Computed values

At the r²SCAN level, an O atom (neighbours Ga at 1.87 Å (which has 4 O), Zn at 2.07 Å (2 O), In at 2.16 Å (5 O), Zn at 2.17 Å (4 O); 3.56 Å from the defect) at an O vacancy holding one H (charge -1; as H on metal; the missing O was bonded to 1 Ga and 2 Zn; nearest metals Zn at 1.9 Å, Ga at 2.0 Å, Zn at 2.1 Å, Ga at 2.6 Å and Zn at 2.9 Å) in non-crystalline InGaZnO4 (remark: not checked against measurements; a learned potential made the glass; metals trap two of the electrons, and in HSE06 such forms are almost never as stable as charge +1; includes a lasting rearrangement of the glass; without the cell's charged background, about 0.2 eV higher per unit of positive charge; with the core hole its sign may differ) shows an O 1s binding energy shift without final-state effects, relative to the O average in the defect-free film of 0.57 eV and an O 1s binding energy shift without final-state effects, relative to the same atom in the absence of the defect of -0.33 eV.